Calculations on a free-standing 2D crystal of Bi2Te2Se (parallel-stacked bilayer, Te on top of Te) with HSE yield a calculated min. direct gap of 1.266 eV.